Computed values

- CoFe₂Ni (P6̄m2): MEAM (force field) elastic constant C44 59.40 GPa, maximum phonon frequency at Γ (simulation cell) 297.5 cm^-1
- SnPbZrRuO6 (R3m), 1 + 1 superlattice: DFT-PBE ΔH_f -1.71 eV/atom
- PdCd2Zn (Pmm2): DFT-r2SCAN mean atomic volume 17.3 Å³/atom
- FeMo (Pm3̄m), 1/1 SL: DFT-PBE electronic density of states near the Fermi level (within about 0.4 eV) 1.069 states/eV per atom, spin polarisation of the electronic states near the Fermi level 35.29 %, highest spin moment of any atom 1.934 μB, directionally averaged bare plasma frequency 5.781 eV, mean ρ_0 × λ over crystal directions 7.647 10⁻¹⁶ Ω m²
- ordered Ba₁.₅Sr₀.₅Bi (Immm): DFT-PBEsol electronic density of states near the Fermi level (within about 0.4 eV) 0.527 states/eV per atom
- Bi₂SSe₂, two-dimensional crystal, double layer, interlayer rotation 180°, Se at the Bi top site: PBEsol+D3(BJ) EA 4.92 eV
- BrNZr, two-dimensional crystal, bilayer, 180° twist, Br on top of Br: DFT (LDA) EA 4.95 eV
- CPV₂ MAX phase: DFT-r2SCAN electronic density of states near the Fermi level (within about 0.4 eV) 0.455 states/eV per atom